Calculated properties

According to SevenNet-0 (machine-learned potential), the (111) facet of L12 Pd3Fe (8.8 Å thick) has a surface energy of 1.15 J/m².
According to r2SCAN+D4, BaMg2N2 (P2/m) has a density of states within about 0.2 eV of the Fermi level of 0.207 states/eV per atom.